formula; symmetry; case; theory; result
PdNiGeSi; Pm; -3% uniaxial strain along [100]; r2SCAN meta-GGA; "longest distance from Pd to its first shell of neighbours 3.003 Å; mean transverse strain 1.170 %"
Fe₃Co₈Pd; P2/m; -1% biaxial strain in the (010) plane; GGA-PBEsol; "longest distance from Pd to its first shell of neighbours 2.548 Å; strain normal to the (010) plane 1.275 %"
PtPd₂NiSi₄; Pm; at 4.5 GPa; GGA-PBEsol; "longest distance from Pd to its first shell of neighbours 2.820 Å; change in volume -2.347 %"
ordered Pd₂Ge₀.₅Si₀.₅; Pmmn; -; r2SCAN meta-GGA; longest distance from Pd to its first shell of neighbours 2.903 Å